Simulation summary

trigonal HgCd<sub>2</sub>S<sub>3</sub> (P3m1)
functional: r²SCAN+rVV10
theoretical density: 5.60 g/cm³
signed distance to the hull of all other phases (positive above): 129 meV atom⁻¹
E<sub>coh</sub>: 2.58 eV atom⁻¹

triclinic NaAlSiO<sub>4</sub> (P1), no spin
functional: r²SCAN+rVV10
theoretical density: 2.46 g/cm³
E<sub>coh</sub>: 5.99 eV atom⁻¹
expt.: NaAlSiO4 (nepheline, hexagonal, P63): density = 2.623 g/cm³ (298 K)

delafossite YCuO<sub>2</sub> (R-3m)
functional: r²SCAN+rVV10
theoretical density: 5.05 g/cm³
signed distance to the hull of all other phases (positive above): 36 meV atom⁻¹
E<sub>coh</sub>: 6.16 eV atom⁻¹

rhombohedral Sc<sub>9</sub>B<sub>4</sub>C<sub>3</sub> (R-3m)
functional: DFT-r2SCAN
theoretical density: 3.30 g/cm³
E<sub>coh</sub>: 5.87 eV atom⁻¹
DOS(E<sub>F</sub>): 0.533 per eV per atom